{"compound": "ordered InTe0.5Se0.5", "space_group": "R3m", "method": "r2SCAN+rVV10", "formation energy from the elements [eV atom⁻¹]": -0.53}
{"compound": "Na4NiO3", "space_group": "Cc", "method": "r2SCAN+U", "formation energy from the elements [eV atom⁻¹]": -1.34}
{"compound": "LaVN2", "space_group": "I-42d", "method": "r2SCAN meta-GGA", "formation energy from the elements [eV atom⁻¹]": -1.19}
{"compound": "Cs4BaSr3Sb3AsO12", "space_group": "P3", "method": "r2SCAN meta-GGA", "formation energy from the elements [eV atom⁻¹]": -2.17}
{"compound": "Ga26O3N21", "space_group": "Pm", "method": "r2SCAN meta-GGA", "formation energy from the elements [eV atom⁻¹]": -0.63}
{"compound": "Lu4HfGe2O12", "space_group": "C2/m", "method": "HSE06 hybrid DFT", "formation energy from the elements [eV atom⁻¹]": -3.10}
{"compound": "HfGeTe4", "space_group": "P21/m", "method": "rev-vdW-DF2", "formation energy from the elements [eV atom⁻¹]": -0.43}
{"compound": "Sr2YbMgSi2O8", "space_group": "P21/c", "method": "r2SCAN meta-GGA", "formation energy from the elements [eV atom⁻¹]": -3.23}
{"compound": "BaSnS3", "space_group": "Pnma", "method": "r2SCAN meta-GGA", "formation energy from the elements [eV atom⁻¹]": -1.33}
{"compound": "MnHf2S4", "space_group": "Fd-3m", "method": "r2SCAN meta-GGA", "formation energy from the elements [eV atom⁻¹]": -1.53}
{"compound": "AgAlSi2As2P2", "space_group": "P-4", "method": "r2SCAN meta-GGA", "formation energy from the elements [eV atom⁻¹]": -0.24}
{"compound": "Y16O21N2", "space_group": "P1", "method": "HSE06 hybrid DFT", "formation energy from the elements [eV atom⁻¹]": -3.45}
{"compound": "MnRuAl3", "space_group": "I4mm", "method": "r2SCAN meta-GGA", "formation energy from the elements [eV atom⁻¹]": -0.50}
{"compound": "Be6SnTe8", "space_group": "P-42m", "method": "r2SCAN+rVV10", "formation energy from the elements [eV atom⁻¹]": -0.38}
{"compound": "ThSn4", "space_group": "P4/mmm", "method": "r2SCAN meta-GGA", "formation energy from the elements [eV atom⁻¹]": -0.29}
{"compound": "BeGa2GeN4", "space_group": "I-4", "method": "r2SCAN+rVV10", "formation energy from the elements [eV atom⁻¹]": -0.75}
{"compound": "Ti2InO", "space_group": "P63/mmc", "method": "r2SCAN+rVV10", "formation energy from the elements [eV atom⁻¹]": -1.48}
{"compound": "Ti2TaRe3", "space_group": "Cmmm", "method": "r2SCAN meta-GGA", "formation energy from the elements [eV atom⁻¹]": -0.48}
{"compound": "AgGa3", "space_group": "Pm-3m", "method": "r2SCAN meta-GGA", "formation energy from the elements [eV atom⁻¹]": 0.14}
{"compound": "Sr4Mg8In3Ga3Al2N16", "space_group": "Cm", "method": "r2SCAN meta-GGA", "formation energy from the elements [eV atom⁻¹]": -0.75}
{"compound": "AgCd2InS4", "space_group": "I-4", "method": "r2SCAN+rVV10", "formation energy from the elements [eV atom⁻¹]": -0.67}
{"compound": "Ti5Ag2C3", "space_group": "R-3m", "method": "GGA-PBEsol", "formation energy from the elements [eV atom⁻¹]": -0.61}
{"compound": "Ag8SF6", "space_group": "R-3", "method": "r2SCAN+rVV10", "formation energy from the elements [eV atom⁻¹]": -0.98}
{"compound": "DyMgNi4", "space_group": "F-43m", "method": "r2SCAN meta-GGA", "formation energy from the elements [eV atom⁻¹]": -0.36}
{"compound": "Pb4Zr3TiO12", "space_group": "Pm", "method": "HSE06 hybrid DFT", "formation energy from the elements [eV atom⁻¹]": -2.49}
{"compound": "BaSr6PbBe4Ti7O26", "space_group": "Cm", "method": "r2SCAN meta-GGA", "formation energy from the elements [eV atom⁻¹]": -3.22}
{"compound": "VCr3N", "space_group": "P4/nmm", "method": "r2SCAN meta-GGA", "formation energy from the elements [eV atom⁻¹]": -0.49}
{"compound": "SrAc2MoO6", "space_group": "P21/c", "method": "r2SCAN+U", "formation energy from the elements [eV atom⁻¹]": -3.13}
{"compound": "Nb7V2O10", "space_group": "P4/mmm", "method": "r2SCAN+U", "formation energy from the elements [eV atom⁻¹]": -2.33}
{"compound": "AlTiBO5", "space_group": "P21/c", "method": "r2SCAN+U", "formation energy from the elements [eV atom⁻¹]": -3.13}
{"compound": "IrO2", "space_group": "Pbcn", "method": "GGA-PBEsol", "formation energy from the elements [eV atom⁻¹]": -0.80, "experimental value": "IrO2 (P42/mnm): formation enthalpy = -241.5 kJ/mol, or -0.8343 eV/atom (298 K)"}
{"compound": "alpha-Pb3V2O8", "space_group": "C2", "method": "r2SCAN+U", "formation energy from the elements [eV atom⁻¹]": -2.01, "experimental value": "Pb3V2O8 (P21/c): formation enthalpy = -2374 kJ/mol (298 K)"}